Simulation summary

compound & symmetry & functional & elastic tensor component C$_{33}$ [GPa] & elastic tensor component C$_{44}$ [GPa] & Poisson's ratio (Hill) & polycrystalline longitudinal sound velocity [km/s] & transverse sound velocity v$_{t}$ of the polycrystalline aggregate [km/s] & Debye temperature from elastic constants [K] \\
\hline
Mg$_{2}$SiTe$_{4}$ & #121 & GAM & 30.50 & 16.09 & 0.289 & 3.117 & 1.697 & 169.8 \\